DFT results

1. C10H21ClCuN3Si (P-1): r2SCAN+rVV10 shifted to the HSE06 gap onset of direct absorption at 1 per μm 5.11 eV, computed onset above band gap 0.07 eV, onset of direct absorption at 10 per μm 5.48 eV, direct absorption at 589 nm 0.00 per μm, efficiency of an ideal solar cell 0.5 μm thick by direct absorption 0.0 %
2. potassium scandium plutonium oxide K4ScPu3O12 (I4/m): r2SCAN+U energy above hull 52 meV/atom, density 6.32 g/cm³
3. lanthanum europium copper oxide LaEuCuO4 (I4mm): r2SCAN shifted to the HSE06 gap computed onset above band gap 0.41 eV, onset of direct absorption at 10 per μm 3.33 eV, direct absorption at 589 nm 0.00 per μm, efficiency of an ideal solar cell 0.5 μm thick by direct absorption 5.9 %
4. rubidium tin oxide Rb2SnO2 (P2_12_12_1): HSE computed band gap 3.02 eV
5. rubidium silver gold sulfide RbAgAu2S2 (C2/m): r2SCAN+rVV10 computed least direct gap 1.93 eV, computed band gap with spin-orbit coupling 1.55 eV
6. mercury arsenide HgAs2 (C2/m): r2SCAN+rVV10 interband ε2 (0.5 eV) 0.00, interband ε2 (0.75 eV) 0.00, interband ε2 (1 eV) 0.01, interband ε2 (1.25 eV) 1.6, interband ε2 (1.5 eV) 5.8, interband ε2 (2 eV) 11
7. RhSbBr6 (C2): r2SCAN+rVV10 shifted to the HSE06 gap computed onset above band gap 0.25 eV, onset of direct absorption at 10 per μm 3.06 eV, direct absorption at 589 nm 1.5 per μm, efficiency of an ideal solar cell 0.5 μm thick by direct absorption 15.6 %
8. Fe-Ru-Rh compound FeRuRh4 (Pmmm): r²SCAN volume 13.5 Å³/atom
9. K3UBr6 (P21/c): r2SCAN+U band centre from the valence band top (filled shells, Br 4p) -3.27 eV
10. PdCuZn2 (Pmmn): r²SCAN reflectance (450 nm) 49 %, reflectance (550 nm) 68 %, reflectance (633 nm) 80 %, reflectance (650 nm) 81 %
11. C7H5Cl2O2Re (P2_1/m): r2SCAN+rVV10 gap slope with pressure -57.4 meV/GPa, computed gap slope with log volume 0.71 eV, computed least direct gap slope with log volume 0.33 eV, hydrostatic bulk modulus 12.4 GPa
12. Cs4H2S (I-42d): r2SCAN+rVV10 distance to the next valence band 0.10 eV